With HSE06 fit to orders, Monte Carlo, we obtain for monoclinic In2MnNiO6 (No. 14) (transition: Curie) a TC (HSE06, energy mapping) of 74 K.